{"compound": "NiTe", "space_group": "I4/m", "system": "(100) surface, 13.6 Å film", "method": "r2SCAN", "DOS within ~0.2 eV of EF [states/eV per atom]": 0.505}
{"compound": "TaRh2Al", "system": "(110) film, about 10 Å thick, with In for the outermost Al", "method": "HISS", "E_vac − EF [eV]": 4.60}
{"compound": "InTe(101) surface", "space_group": "#140", "system": "thickness t = 5.4 Å", "method": "PBEsol", "average nearest-neighbour interatomic distance [Å]": 2.883, "slab thickness between the outermost nuclei [Å]": 3.513, "shortest interatomic distance [Å]": 2.795}
{"compound": "MgScIr2Ga2", "system": "(11-20) film, about 9 Å thick, with Al for the outermost Ga", "method": "PBEsol", "average nearest-neighbour interatomic distance [Å]": 2.554, "thickness t measured between outermost atomic centres [Å]": 7.090, "distance from a substituent to the closest unsubstituted atom of the slab [Å]": 2.464}